Calculated properties

Within HSE06 hybrid DFT, YNi$_4$Si (space group Cmmm) is found to have an E$_{form}$ of -0.59 eV atom⁻¹.
Within DFT (PBEsol), RuCo$_2$GeSi$_2$ (space group P4mm) is found to have a transverse wave speed c$_T$ in a polycrystalline solid of 2.447 km/s and a Θ$_D$ (elastic) of 364.0 K.